Simulation summary

Task: estimate the HSE06 result for Y2CuZnAs2O2 (P-4m2).
Answer: density of states within about 0.4 eV of the Fermi level 0.147 states/eV per atom

Q: What does GGA-PBEsol give for VCoNi3Si7 (Amm2)?
A: The density of states within about 0.4 eV of the Fermi level is 0.391 states/eV per atom.

Task: estimate the optPBE-vdW result for aluminum-site cadmium (next to 6 Al, 2 Fe and 4 La) in LaFeAl4 (Pmma) (1 out of 16).
Answer: density of states within about 0.4 eV of the Fermi level 0.639 states/eV per atom

Q: What does BEEF-vdW give for gallium-site indium in Mg6ZnGa (Amm2) (1 out of 8)?
A: The density of states within about 0.4 eV of the Fermi level is 0.387 states/eV per atom.

Task: estimate the r²SCAN+D3(BJ) result for a neutral W-on-Pt antisite (site 1 of 2) in WMo5Ir4Pt2 (Pmm2) (48-atom cell).
Answer: density of states within about 0.4 eV of the Fermi level 0.637 states/eV per atom

Task: estimate the r²SCAN result for Sr3HfRu2O9 (P-3m1).
Answer: density of states within about 0.4 eV of the Fermi level 0.149 states/eV per atom, spin polarisation near the Fermi level -92.45 % and largest spin moment on one atom 1.421 μB

Q: What does GGA-PBEsol give for Ir6CoGa5 (Immm)?
A: The density of states within about 0.4 eV of the Fermi level is 0.512 states/eV per atom, the spin polarisation near the Fermi level is -40.61 % and the largest spin moment on one atom is 1.738 μB.

Q: What does GGA-PBEsol give for a neutral indium-on-ytterbium antisite in YbCu4In (F-43m) (simulation box of 24 atoms) (remark: doubtful: the average over energy may be far from the value at the Fermi level itself, and can even change the other way)?
A: The density of states within about 0.4 eV of the Fermi level is 1.675 states/eV per atom.